At the HSE06 level, MgCdO2 (space group P4/mmm) (remark: doubtful: it includes the strain energy of another functional's geometry) shows an enthalpy of mixing ΔH_mix from the Fm-3m end members CdO and MgO of 157.4 meV per atom.
At the r2SCAN level, the (001) surface of rutile MgF2 (space group P42/mnm) (7.5 Å film) shows a nearest-neighbor distance averaged over all atoms of 1.909 angstrom, a height difference between the highest and lowest nuclei in the film of 6.133 angstrom and a minimum interatomic distance of 1.870 angstrom.
According to PET-OMAD-S (machine-learned potential), ZnGeN2 (space group R3m, rhombohedral) has a formation enthalpy of -0.2 eV per atom.
According to PBEsol, AgNaCl2 (space group Pmmn, orthorhombic) has an a-axis length of 3.955 angstrom, a b of 5.516 angstrom, a unit-cell parameter c of 7.707 angstrom, a theoretical density of 3.985 g/cm³, a nearest-neighbor distance averaged over all atoms of 2.731 angstrom and an average distance from Na to its 6 nearest neighbors of 2.786 angstrom.